Computed values

r2SCAN with spin–orbit coupling predicts that silver thioantimonite in P2_1/c has a Seebeck coefficient S of the undoped material at 900 K of -482 μV/K.